Simulation summary

formula  system  functional  remark  result
Ru(C2H4)Cl(CO)3(a) → RuCl(CO)3(a) + C2H4(a), RuAl(110), Al/Ru termination  -  rev-vdW-DF2  this method puts whole depositions too far uphill; a ligand is bound by another atom than usual  ΔE_rxn (species adsorbed separately) -0.31 eV
La2Si2O7 in the amorphous state  reaction Si-O + H2S → Si-SH + H-O of one molecule with one Si-O bond, one representative site, d(Si–O) = 1.66 Å, ∠Si–O–Si = 118°, attacked Si bound to 4 O, leaving O to 2 Si  rev-vdW-DF2 on r2SCAN+rVV10 geometries  the same calculation in r2SCAN+rVV10 missed its lab check on reaction energies; a learned potential made the glass; other bonds change too; the search is unsure in glasses with a metal  net reaction energy E_rxn (reference: molecule in vacuum and empty glass matrix, negative values favorable) 1.86 eV